DFT results

Q: What does r²SCAN+rVV10 give for a surface O atom (bonded to 4 Zn; 0.2 Å below the adsorbate-free surface's top heavy atom) beside reacted SiH2I2 (split into H2ISi (on O and Zn) and I (on Zn)) on pristine wurtzite ZnO(10-10) (adsorbed at a surface density of 0.75 × 10¹⁴ per cm²) (remark: other products may be lower)?
A: The d_min(O–Zn) is 1.91 angstrom and the longest O–Zn bond length is 2.10 angstrom.